Relaxed structures from a DFT study of a Ga vacancy near the interface of pseudomorphic Al0.5Ga0.5N on GaN(0001)

They can include metastable forms and reference structures, such as a clean host or a free molecule. Learned potentials proposed many of the starting structures, and made any amorphous part.

A periodic cell (Al80Ga239N320, charge -2, net moment 1 μB), relaxed in HSE06:
639
Lattice="12.7344 11.0283 0 -12.7344 11.0283 0 0 0 25.6158" pbc="T T T"
N -0.007 1.843 0.736
N -4.78 4.592 0.686
N -1.593 4.597 0.731
N 1.586 4.597 0.686
N 4.773 4.601 0.729
N -6.371 7.345 0.688
N -3.182 7.349 0.732
N -0.006 7.353 0.686
N 3.18 7.359 0.734
N 6.365 7.355 0.685
N -11.141 10.11 0.729
N -7.968 10.087 0.687
N -4.772 10.097 0.741
N -1.596 10.109 0.688
N 1.591 10.112 0.732
N 4.771 10.11 0.686
N 7.96 10.113 0.731
N 11.141 10.114 0.687
N -9.565 12.867 0.684
N -3.169 12.873 0.7
N 0.006 12.867 0.733
N 3.182 12.864 0.686
N 6.367 12.867 0.731
N 9.544 12.867 0.687
N -4.762 15.639 0.69
N -1.585 15.629 0.734
N 1.59 15.618 0.688
N 4.777 15.62 0.732
N -3.174 18.393 0.737
N 0.001 18.381 0.687
N 3.182 18.37 0.737
N -6.346 12.858 0.898
Ga -3.189 3.674 1.336
Ga 0.009 3.68 1.347
Ga 3.192 3.666 1.321
Ga -4.784 6.432 1.336
Ga -1.588 6.435 1.35
Ga 1.588 6.428 1.333
Ga 4.781 6.423 1.337
Ga -9.543 9.195 1.344
Ga -6.384 9.195 1.338
Ga -0.009 9.188 1.336
Ga 3.186 9.191 1.349
Ga 6.362 9.182 1.332
Ga -1.599 11.947 1.343
Ga 4.77 11.942 1.336
Ga 7.963 11.949 1.35
Ga 11.138 11.948 1.337
Ga -11.128 11.955 1.341
Ga -7.926 11.963 1.265
Ga -4.796 11.965 1.335
Ga -6.358 14.667 1.293
Ga -3.199 14.71 1.34
Ga 3.177 14.7 1.337
Ga -4.779 17.457 1.331
Ga 1.585 17.457 1.338
Ga 0 20.221 1.331
Ga -3.183 9.193 1.353
Ga 9.559 9.197 1.35
Ga 1.596 11.95 1.352
Ga 0.001 14.708 1.351
Ga 6.371 14.706 1.351
Ga -1.586 17.468 1.35
Ga 4.778 17.464 1.351
N -3.187 3.675 3.301
N 0 3.679 3.309
N 3.179 3.677 3.298
N -4.778 6.429 3.301
N -1.59 6.432 3.309
N 1.588 6.434 3.3
N 4.774 6.442 3.304
N -9.555 9.183 3.309
N -6.369 9.184 3.306
N -3.177 9.183 3.312
N -0.002 9.189 3.301
N 3.184 9.195 3.308
N 6.365 9.193 3.299
N 9.553 9.197 3.31
N -11.15 11.947 3.307
N -7.984 11.931 3.301
N -4.743 11.93 3.331
N -1.584 11.945 3.306
N 1.596 11.949 3.31
N 4.773 11.947 3.3
N 7.959 11.95 3.309
N 11.136 11.948 3.302
N -6.363 14.733 3.314
N -3.181 14.705 3.307
N 0.003 14.705 3.311
N 3.182 14.702 3.301
N 6.368 14.704 3.309
N -4.773 17.471 3.301
N -1.588 17.464 3.311
N 1.588 17.456 3.303
N 4.777 17.459 3.311
N -0.004 20.217 3.299
Ga -6.371 12.866 3.849
Ga 0 1.838 3.927
Ga -4.775 4.596 3.936
Ga -1.591 4.593 3.931
Ga 1.598 4.593 3.929
Ga 4.78 4.593 3.918
Ga -3.184 7.349 3.932
Ga -6.368 7.355 3.935
Ga 0.001 7.351 3.933
Ga 3.184 7.351 3.926
Ga 6.367 7.351 3.928
Ga -11.142 10.111 3.925
Ga -7.963 10.117 3.925
Ga -4.775 10.109 3.933
Ga -1.592 10.109 3.936
Ga 1.59 10.108 3.932
Ga 4.776 10.109 3.933
Ga 7.957 10.108 3.93
Ga 11.145 10.112 3.934
Ga -9.545 12.862 3.92
Ga -3.182 12.865 3.937
Ga 0 12.866 3.934
Ga 3.185 12.866 3.937
Ga 6.366 12.865 3.932
Ga 9.551 12.867 3.935
Ga -4.782 15.626 3.927
Ga -1.596 15.623 3.932
Ga 1.591 15.623 3.937
Ga 4.774 15.623 3.933
Ga -3.185 18.382 3.929
Ga 0 18.383 3.934
Ga 3.181 18.38 3.93
N -0.003 1.838 5.893
N -4.776 4.594 5.897
N -1.594 4.594 5.894
N 1.589 4.597 5.894
N 4.77 4.599 5.892
N -6.368 7.348 5.898
N -3.184 7.349 5.896
N -0.001 7.353 5.896
N 3.181 7.354 5.892
N 6.367 7.355 5.894
N -11.145 10.108 5.893
N -7.96 10.103 5.896
N -4.775 10.101 5.901
N -1.591 10.108 5.898
N 1.59 10.11 5.895
N 4.775 10.11 5.896
N 7.957 10.11 5.894
N 11.142 10.111 5.896
N -9.556 12.868 5.894
N -6.368 12.866 5.865
N -3.177 12.869 5.903
N 0.002 12.866 5.897
N 3.184 12.866 5.898
N 6.366 12.866 5.895
N 9.549 12.867 5.897
N -4.771 15.628 5.897
N -1.589 15.625 5.896
N 1.593 15.622 5.898
N 4.774 15.621 5.896
N -3.183 18.383 5.895
N 0.001 18.381 5.897
N 3.182 18.377 5.895
Ga -3.184 3.676 6.525
Ga 0 3.676 6.521
Ga 3.184 3.676 6.516
Ga -4.776 6.433 6.525
Ga -1.593 6.432 6.524
Ga 1.592 6.433 6.521
Ga 4.774 6.431 6.518
Ga -9.551 9.191 6.52
Ga -6.369 9.19 6.521
Ga -3.186 9.189 6.525
Ga -0.001 9.19 6.525
Ga 3.182 9.189 6.523
Ga 6.367 9.189 6.523
Ga 9.55 9.191 6.523
Ga -11.141 11.948 6.518
Ga -1.593 11.948 6.526
Ga 1.591 11.947 6.526
Ga 4.775 11.947 6.526
Ga 7.958 11.947 6.525
Ga 11.143 11.948 6.524
Ga -7.953 11.952 6.5
Ga -4.784 11.951 6.503
Ga -6.369 14.697 6.499
Ga -3.184 14.706 6.522
Ga -0.002 14.704 6.525
Ga 3.183 14.704 6.526
Ga 6.366 14.704 6.526
Ga -4.776 17.461 6.52
Ga -1.593 17.462 6.523
Ga 1.591 17.462 6.524
Ga 4.774 17.461 6.524
Ga 0.001 20.22 6.523
N -3.185 3.676 8.485
N -0.002 3.676 8.486
N 3.181 3.677 8.48
N -4.776 6.432 8.486
N -1.593 6.432 8.487
N 1.591 6.434 8.483
N 4.774 6.435 8.484
N -9.554 9.188 8.485
N -6.368 9.188 8.484
N -3.183 9.188 8.489
N 0 9.19 8.485
N 3.182 9.191 8.486
N 6.366 9.192 8.484
N 9.549 9.191 8.487
N -11.146 11.946 8.484
N -7.96 11.947 8.472
N -4.777 11.947 8.477
N -1.59 11.946 8.487
N 1.591 11.947 8.489
N 4.775 11.948 8.486
N 7.957 11.947 8.488
N 11.141 11.948 8.484
N -6.368 14.704 8.475
N -3.183 14.706 8.485
N 0 14.704 8.489
N 3.183 14.704 8.486
N 6.366 14.703 8.488
N -4.776 17.464 8.483
N -1.593 17.462 8.487
N 1.591 17.461 8.485
N 4.774 17.46 8.488
N -0.002 20.218 8.484
Ga -0.001 1.837 9.115
Ga -4.775 4.595 9.116
Ga -1.593 4.594 9.117
Ga 1.593 4.595 9.111
Ga 4.775 4.593 9.107
Ga -6.368 7.353 9.114
Ga -3.186 7.351 9.118
Ga 0.001 7.352 9.114
Ga 3.182 7.351 9.115
Ga 6.367 7.352 9.112
Ga -11.145 10.109 9.114
Ga -7.959 10.113 9.106
Ga -4.778 10.111 9.11
Ga -1.592 10.109 9.115
Ga 1.59 10.108 9.118
Ga 4.775 10.109 9.115
Ga 7.957 10.108 9.118
Ga 11.143 10.11 9.114
Ga -9.548 12.866 9.104
Ga -6.37 12.866 9.104
Ga -3.186 12.866 9.107
Ga -0.002 12.865 9.118
Ga 3.184 12.866 9.117
Ga 6.365 12.865 9.12
Ga 9.551 12.867 9.116
Ga -4.778 15.623 9.106
Ga -1.595 15.623 9.117
Ga 1.591 15.624 9.116
Ga 4.773 15.623 9.119
Ga -3.186 18.38 9.116
Ga 0 18.381 9.114
Ga 3.181 18.38 9.116
N -0.005 1.837 11.077
N -4.775 4.595 11.075
N -1.596 4.593 11.079
N 1.592 4.597 11.07
N 4.771 4.594 11.071
N -3.188 7.35 11.079
N -6.366 7.352 11.073
N 0 7.353 11.073
N 3.179 7.351 11.077
N 6.368 7.354 11.071
N -11.147 10.107 11.076
N -7.959 10.11 11.067
N -4.779 10.107 11.074
N -1.59 10.11 11.074
N 1.588 10.108 11.08
N 4.776 10.111 11.074
N 7.955 10.108 11.079
N 11.143 10.111 11.073
N -9.55 12.867 11.066
N -6.371 12.865 11.069
N -3.183 12.867 11.069
N -0.003 12.865 11.08
N 3.185 12.867 11.075
N 6.363 12.864 11.081
N 9.551 12.867 11.074
N -4.775 15.625 11.067
N -1.595 15.622 11.078
N 1.593 15.624 11.074
N 4.772 15.621 11.08
N -3.187 18.38 11.078
N 0.001 18.382 11.073
N 3.18 18.378 11.078
Ga -3.187 3.674 11.717
Ga 0.001 3.677 11.703
Ga 3.181 3.674 11.709
Ga -4.779 6.432 11.716
Ga -1.591 6.434 11.705
Ga 1.588 6.431 11.714
Ga 4.776 6.433 11.7
Ga -9.55 9.192 11.701
Ga -6.371 9.19 11.711
Ga -3.184 9.192 11.703
Ga -0.004 9.188 11.716
Ga 3.184 9.19 11.705
Ga 6.364 9.188 11.715
Ga 9.551 9.191 11.705
Ga -11.141 11.949 11.7
Ga -7.962 11.947 11.707
Ga -4.776 11.949 11.698
Ga -1.597 11.946 11.713
Ga 1.592 11.948 11.706
Ga 4.772 11.945 11.718
Ga 7.96 11.948 11.707
Ga 11.139 11.946 11.716
Ga -6.367 14.705 11.696
Ga -3.189 14.703 11.71
Ga 0 14.705 11.705
Ga 3.18 14.703 11.717
Ga 6.368 14.705 11.707
Ga -4.779 17.459 11.711
Ga -1.591 17.463 11.704
Ga 1.588 17.46 11.716
Ga 4.776 17.463 11.704
Ga -0.003 20.217 11.715
N -3.215 3.658 13.684
N 0.029 3.694 13.657
N 3.151 3.659 13.675
N -4.807 6.415 13.683
N 1.56 6.416 13.68
N -1.562 6.451 13.659
N 4.804 6.452 13.654
N -9.522 9.208 13.654
N -6.399 9.172 13.678
N -3.154 9.208 13.657
N -0.031 9.172 13.683
N 3.213 9.208 13.659
N 6.336 9.174 13.682
N 9.58 9.209 13.659
N -7.991 11.93 13.674
N -1.623 11.93 13.681
N 4.744 11.93 13.685
N 11.111 11.93 13.682
N -11.114 11.965 13.653
N -4.746 11.965 13.652
N 1.621 11.965 13.66
N 7.988 11.965 13.661
N -6.338 14.722 13.65
N -3.215 14.687 13.678
N 0.03 14.722 13.659
N 3.152 14.686 13.684
N 6.397 14.722 13.661
N -4.807 17.445 13.678
N 1.56 17.444 13.682
N -1.562 17.48 13.657
N 4.804 17.478 13.658
N -0.032 20.201 13.681
Ga 0.002 1.84 14.277
Al -4.778 4.595 14.267
Ga -1.59 4.596 14.28
Al 1.59 4.594 14.262
Ga 4.777 4.596 14.273
Al -6.37 7.352 14.263
Ga -3.183 7.354 14.279
Al -0.002 7.351 14.266
Ga 3.185 7.353 14.278
Al 6.364 7.351 14.262
Ga -11.141 10.112 14.276
Al -7.962 10.11 14.26
Ga -4.775 10.112 14.275
Al -1.595 10.109 14.264
Ga 1.593 10.11 14.281
Al 4.773 10.108 14.267
Ga 7.96 10.11 14.281
Al 11.14 10.109 14.266
Al -9.553 12.866 14.259
Ga -6.367 12.868 14.272
Al -3.187 12.866 14.261
Ga 0.001 12.868 14.279
Al 3.181 12.865 14.268
Ga 6.369 12.867 14.282
Al 9.549 12.865 14.267
Al -4.779 15.623 14.26
Ga -1.591 15.625 14.276
Al 1.589 15.623 14.266
Ga 4.776 15.625 14.28
Ga -3.183 18.382 14.278
Al -0.003 18.38 14.265
Ga 3.185 18.383 14.278
N 0.027 1.855 16.232
N -4.809 4.576 16.162
N -1.565 4.612 16.235
N 1.556 4.578 16.154
N 4.803 4.613 16.226
N -6.401 7.332 16.157
N -0.034 7.334 16.16
N 6.333 7.334 16.155
N -3.156 7.369 16.234
N 3.21 7.369 16.233
N -11.115 10.126 16.23
N -7.994 10.091 16.152
N -4.748 10.127 16.23
N -1.625 10.09 16.158
N 1.619 10.126 16.237
N 4.742 10.09 16.162
N 7.986 10.126 16.237
N 11.109 10.091 16.16
N -9.585 12.848 16.15
N -3.218 12.847 16.154
N 3.15 12.847 16.162
N 9.517 12.847 16.161
N -6.34 12.883 16.224
N 0.028 12.883 16.235
N 6.395 12.882 16.238
N -4.809 15.606 16.151
N -1.563 15.642 16.231
N 1.559 15.605 16.161
N 4.803 15.64 16.236
N -3.155 18.398 16.233
N -0.033 18.363 16.16
N 3.211 18.397 16.233
Ga -3.194 3.671 16.809
Al 0.006 3.679 16.802
Ga 3.173 3.67 16.803
Ga -4.787 6.429 16.808
Al -1.588 6.437 16.804
Ga 1.582 6.426 16.808
Al 4.78 6.435 16.801
Al -9.546 9.195 16.8
Ga -6.38 9.186 16.802
Al -3.18 9.195 16.8
Ga -0.012 9.185 16.809
Al 3.188 9.191 16.805
Ga 6.357 9.182 16.81
Al 9.556 9.193 16.805
Ga -7.97 11.944 16.804
Ga -1.604 11.942 16.805
Ga 4.765 11.94 16.81
Al 7.964 11.949 16.805
Ga 11.134 11.942 16.809
Al -11.137 11.951 16.8
Al -4.775 11.953 16.8
Al 1.595 11.95 16.804
Al -6.364 14.707 16.798
Ga -3.195 14.701 16.8
Al 0.003 14.709 16.803
Ga 3.172 14.699 16.809
Al 6.371 14.708 16.804
Ga -4.787 17.456 16.805
Al -1.588 17.466 16.803
Ga 1.581 17.458 16.809
Al 4.779 17.466 16.802
Ga -0.008 20.215 16.809
N 0.032 3.697 18.693
N 3.147 3.659 18.748
N -1.56 6.454 18.696
N 4.809 6.456 18.687
N -9.519 9.21 18.688
N -3.15 9.21 18.691
N 3.216 9.21 18.696
N 9.585 9.211 18.695
N -7.994 11.93 18.75
N -11.111 11.967 18.687
N -4.745 11.969 18.688
N 1.624 11.967 18.696
N 7.992 11.966 18.697
N -6.335 14.725 18.681
N -3.213 14.688 18.749
N 0.033 14.725 18.694
N 6.4 14.724 18.697
N -1.558 17.483 18.694
N 4.808 17.48 18.693
N -3.217 3.658 18.765
N -4.809 6.415 18.764
N 1.558 6.416 18.762
N -6.401 9.169 18.752
N -0.035 9.173 18.765
N 6.335 9.171 18.766
N -1.624 11.929 18.759
N 4.742 11.928 18.766
N 11.11 11.93 18.764
N 3.151 14.685 18.765
N -4.808 17.446 18.756
N 1.559 17.443 18.763
N -0.031 20.202 18.764
Ga 0.013 1.843 19.341
Al -4.782 4.593 19.338
Ga -1.582 4.6 19.34
Al 1.588 4.59 19.339
Ga 4.782 4.597 19.339
Al -0.006 7.349 19.339
Al 6.36 7.343 19.342
Al -6.376 7.352 19.337
Ga -3.177 7.359 19.339
Ga 3.195 7.352 19.343
Ga -11.13 10.119 19.344
Al -7.966 10.111 19.338
Ga -4.773 10.115 19.329
Al -1.602 10.108 19.338
Ga 1.599 10.113 19.34
Al 4.768 10.102 19.339
Ga 7.967 10.111 19.341
Al 11.138 10.106 19.339
Al -9.556 12.865 19.339
Al -3.192 12.868 19.326
Ga 0.005 12.872 19.339
Al 3.176 12.862 19.338
Ga 6.375 12.87 19.339
Al 9.545 12.862 19.338
Al -4.784 15.618 19.331
Ga -1.588 15.629 19.34
Al 1.584 15.621 19.337
Ga 4.782 15.63 19.339
Ga -3.179 18.383 19.343
Al -0.007 18.379 19.338
Ga 3.191 18.391 19.341
Ga -6.371 12.877 19.351
N -4.813 4.574 21.228
N 1.55 4.58 21.224
N -6.404 7.327 21.225
N -0.039 7.335 21.228
N 6.332 7.327 21.23
N -7.992 10.077 21.208
N -1.633 10.093 21.229
N 4.739 10.087 21.229
N 11.109 10.092 21.227
N 3.147 12.845 21.228
N 9.513 12.847 21.228
N -9.595 12.856 21.208
N -3.216 12.853 21.21
N -4.795 15.607 21.201
N 1.557 15.602 21.227
N -0.033 18.363 21.227
N 0.027 1.859 21.294
N -1.565 4.615 21.297
N 4.793 4.615 21.273
N -3.157 7.372 21.297
N 3.212 7.371 21.296
N -11.109 10.13 21.298
N -4.751 10.124 21.279
N 1.618 10.127 21.298
N 7.988 10.127 21.298
N -6.343 12.889 21.292
N 0.029 12.885 21.296
N 6.396 12.883 21.298
N -1.558 15.644 21.295
N 4.804 15.638 21.297
N -3.151 18.401 21.296
N 3.213 18.394 21.294
Al -4.791 11.964 21.824
Ga -3.195 3.67 21.869
Al 0.008 3.681 21.871
Ga 3.181 3.664 21.874
Ga -4.79 6.43 21.869
Al -1.589 6.439 21.87
Ga 1.583 6.425 21.871
Al 4.782 6.42 21.886
Al -9.535 9.201 21.881
Ga -6.39 9.193 21.867
Al -3.19 9.2 21.871
Ga -0.017 9.186 21.87
Al 3.187 9.189 21.872
Ga 6.357 9.174 21.872
Al 9.559 9.193 21.871
Ga -7.971 11.947 21.946
Ga -1.613 11.949 21.87
Ga 4.764 11.938 21.869
Al 7.964 11.948 21.87
Ga 11.136 11.944 21.871
Al -11.124 11.96 21.882
Al 1.593 11.95 21.869
Al -6.361 14.715 21.919
Ga -3.204 14.704 21.869
Al 0.002 14.71 21.87
Ga 3.171 14.698 21.869
Al 6.371 14.707 21.87
Ga -4.787 17.438 21.886
Al -1.587 17.469 21.87
Ga 1.582 17.458 21.87
Al 4.778 17.466 21.87
Ga -0.004 20.218 21.873
N -4.51 11.839 23.685
N -6.308 14.93 23.701
N -3.221 3.658 23.827
N 0.027 3.705 23.765
N 3.141 3.659 23.822
N -4.813 6.409 23.827
N 1.549 6.419 23.827
N -1.561 6.455 23.764
N 4.788 6.482 23.77
N -9.538 9.156 23.768
N -6.411 9.153 23.822
N -3.153 9.203 23.766
N -0.041 9.175 23.828
N 3.209 9.221 23.765
N 6.332 9.177 23.828
N 9.593 9.229 23.764
N -8.177 11.81 23.781
N -1.613 11.935 23.828
N 4.74 11.928 23.826
N 11.094 11.935 23.826
N -11.156 11.977 23.769
N 1.628 11.97 23.764
N 7.989 11.97 23.764
N -3.203 14.702 23.825
N 0.036 14.724 23.764
N 3.149 14.681 23.827
N 6.401 14.721 23.764
N 1.55 17.427 23.826
N -4.776 17.488 23.834
N -1.549 17.491 23.764
N 4.808 17.468 23.764
N -0.036 20.201 23.828
Ga -0.004 1.846 24.395
Al -4.781 4.593 24.402
Ga -1.585 4.6 24.393
Al 1.599 4.589 24.399
Ga 4.826 4.554 24.378
Al -6.38 7.347 24.402
Al 6.361 7.338 24.395
Ga -3.182 7.353 24.394
Al -0.006 7.351 24.401
Ga 3.189 7.355 24.393
Ga -11.122 10.124 24.383
Al -7.987 10.127 24.392
Ga -4.805 10.08 24.421
Al -1.606 10.112 24.404
Ga 1.592 10.114 24.393
Al 4.769 10.104 24.4
Ga 7.964 10.11 24.391
Al 11.144 10.116 24.401
Al -9.531 12.843 24.387
Al -3.154 12.91 24.434
Ga 0.011 12.873 24.396
Al 3.18 12.862 24.402
Ga 6.37 12.867 24.393
Al 9.542 12.865 24.402
Al -4.806 15.629 24.396
Ga -1.588 15.639 24.394
Al 1.584 15.617 24.403
Ga 4.779 15.623 24.394
Ga -3.17 18.401 24.396
Al 0 18.383 24.401
Ga 3.179 18.368 24.398
